DFT results

With r2SCAN+rVV10, we obtain for the reaction Hf-O + HCl → Hf-Cl + H-O of one molecule with one Hf-O bond in amorphous-phase HfSiO<sub>4</sub> (one site selected for low TS energy, d(Hf–O) = 1.99 Å, ∠Hf–O–Si = 109°, attacked Hf with 5 O neighbors, leaving O with 1 Si and 1 Hf) (remark: a learned potential made the glass) a zero-point correction to the energy of the molecule beside the bond before it reacts (relative to the free gas and the empty glass) of 0.06 eV.
Calculations on gas-phase SiH<sub>3</sub>(SH) fragmentation yielding SiH<sub>3</sub> and SH with r2SCAN-D4//ωB97X-D3(BJ) (remark: not checked against measurements) yield a bond dissociation energy at 0 K of 3.56 eV.
With r2SCAN meta-GGA, we obtain for C on O's site in α-Al2O3 [R-3c] (charge +2) a Bader charge of O (one atom 4.6 Å from the defect's centre) of -1.67 e.
With r2SCAN ΔSCF, we obtain for an O atom (neighbours Ga at 1.85 Å (which has 4 O), Zn at 1.96 Å (3 O), Zn at 1.99 Å (3 O), Zn at 1.99 Å (4 O); 2.73 Å from the defect) at an O vacancy holding one H (charge +1; as H on metal; the missing O was bonded to 1 Ga and 3 Zn; nearest metals Ga at 1.7 Å, Zn at 1.9 Å, Zn at 2.5 Å, Zn at 2.6 Å and Zn at 3.2 Å) in amorphous phase of In-Ga-Zn-O with 1:1:4 cation stoichiometry (remark: not checked against measurements; a learned potential made the glass; includes a lasting rearrangement of the glass; without the cell's charged background, about 0.2 eV higher per unit of positive charge) a core-level O 1s binding-energy shift (relative to its element's mean in the defect-free film) of 0.26 eV.